{"compound": "alpha-SnF2", "space_group": "#15", "system": "Ge at the Sn position (GeSn) (3-fold site), 6.25% Ge-doped", "method": "HSE06", "lattice parameter a [Å]": 13.71, "unit cell dimension b [Å]": 5.144, "lattice parameter c [Å]": 14.05, "average distance from the dopant site to its 3 nearest neighbors [Å]": 1.879, "relative change in mean atomic volume [%]": 0.151}
{"compound": "orthorhombic Cu5Au3", "space_group": "#65", "system": "Ag at the Cu position (AgCu) (site 1 of 3), 1 out of 20", "method": "r2SCAN", "lattice parameter a [Å]": 7.385, "unit cell dimension b [Å]": 7.791, "lattice parameter c [Å]": 3.895, "average distance from the dopant site to its 12 nearest neighbors [Å]": 2.755, "relative change in mean atomic volume [%]": 1.269}
{"compound": "monoclinic PtGe2", "space_group": "#14", "method": "r2SCAN", "lattice parameter a [Å]": 6.250, "unit cell dimension b [Å]": 6.167, "lattice parameter c [Å]": 6.316, "density [g/cm^3]": 10.23, "average nearest-neighbor distance [Å]": 2.487, "β (conventional cell) [°]": 114.8}
{"compound": "tetragonal CuAuMg4", "space_group": "#97", "method": "r2SCAN", "lattice parameter a [Å]": 6.500, "lattice parameter c [Å]": 5.355}
{"compound": "monoclinic Fe2P2O7", "space_group": "#14", "method": "HSE06", "lattice parameter a [Å]": 4.544, "unit cell dimension b [Å]": 9.900, "lattice parameter c [Å]": 5.578, "density [g/cm^3]": 3.819, "average nearest-neighbor distance [Å]": 1.609, "β (conventional cell) [°]": 98.16}
{"compound": "rhombohedral SnInSb", "space_group": "#160", "method": "r2SCAN", "lattice parameter a [Å]": 4.287, "lattice parameter c [Å]": 33.73, "density [g/cm^3]": 6.593, "average nearest-neighbor distance [Å]": 3.032, "shortest interatomic distance d_min [Å]": 2.968}
{"compound": "Bi2PdLa", "system": "slab model of the (101) surface, with a thickness of about 8 Å, orientation given in the ordered crystal's own axes", "method": "PBEsol", "lattice parameter a [Å]": 4.651, "unit cell dimension b [Å]": 10.80, "average nearest-neighbor distance [Å]": 2.889, "vertical distance between the top and bottom atoms [Å]": 7.966}
{"compound": "Ba2NF", "space_group": "R-3m", "method": "r2SCAN", "lattice parameter a [Å]": 3.994, "lattice parameter c [Å]": 19.92, "density [g/cm^3]": 5.569, "average nearest-neighbor distance [Å]": 2.799, "shortest interatomic distance d_min [Å]": 2.753}
{"compound": "orthorhombic CaAs2", "space_group": "#62", "system": "Ge at the As position (GeAs) (7-fold site), 1 out of 16", "method": "r2SCAN", "lattice parameter a [Å]": 6.948, "unit cell dimension b [Å]": 3.755, "lattice parameter c [Å]": 10.65, "average distance from the dopant site to its 2 nearest neighbors [Å]": 2.497, "relative change in mean atomic volume [%]": 0.055}
{"compound": "tetragonal Cd4MgS5", "space_group": "#82", "system": "Te at the S position (TeS) (next to 3 Cd and 1 Mg), 20% Te-doped", "method": "r2SCAN", "lattice parameter a [Å]": 9.430, "lattice parameter c [Å]": 5.981, "average distance from the dopant site to its 4 nearest neighbors [Å]": 2.791, "relative change in mean atomic volume [%]": 7.123}
{"compound": "trigonal AlScN2", "space_group": "#156", "method": "r2SCAN", "lattice parameter a [Å]": 3.305, "lattice parameter c [Å]": 10.47}
{"compound": "NbNiAl2", "space_group": "I-4m2", "system": "Cd substituting for Al (site 2 of 2), 25% Cd", "method": "r2SCAN", "lattice parameter a [Å]": 3.872, "lattice parameter c [Å]": 8.092, "average distance from the dopant site to its 12 nearest neighbors [Å]": 2.788, "relative change in mean atomic volume [%]": 4.364}